Crystal; System; Method; Remark; Electron injection barrier shift (positive = EWF increase) [eV]
Mg on Hf's site in a stack of monoclinic HfO2(010) between TiN(001) electrodes; 3.2 Å from the electrode's outer plane at interface 1, in the monoclinic HfO2, at a site bonded to 7 O, 9.4×10¹³ per cm²; LAK; "one site in one model; only its sign was checked against measurements"; 0.41